When the reaction [C2H5S]* + HfCp(NMe2)3 → NMe2* + [C2H5S]Hf(C5H5)(NMe2)2 (HfCp(NMe2)3 = (cyclopentadienyl)tris(dimethylamido)hafnium) at a full inhibitor layer of ethanethiol (bound by EtSH → C2H5S* + ½ H2; 6.1 per nm²) on bare Cu(111) (1.48 nm² cell, gas at 10 Pa) is calculated with transition-state theory on rev-vdW-DF2//r2SCAN+rVV10 (remark: not checked against measurements; a higher saddle may lie on the way; a surface atom is drawn up, over an unknown barrier; an inhibitor lifts off the surface, over an unknown barrier; an unconfirmed saddle; the separated products may be too high; with estimated vibrations), the log10 of the net rate per site in s⁻¹ at 150 °C, ignoring competing reactions is -31.0, the log10 of the net rate per site in s⁻¹ at 250 °C, ignoring competing reactions is -26.1 and the log10 of the net rate per site in s⁻¹ at 350 °C, ignoring competing reactions is -22.8.

We ran rev-vdW-DF2 on SiMe2(NMe2)2 adsorbed on bare Ni(111) (coverage 1.20 per nm², intact) and found that its d_min(N_ads-Ni_surf) is 2.17 Å.